Simulation summary

[DFT-LDA] tetragonal La2CoCuSb4 (P-4m2), +1.5% biaxial strain in the (001) plane (remark: doubtful): magnetization M = 0.04 μ_B/atom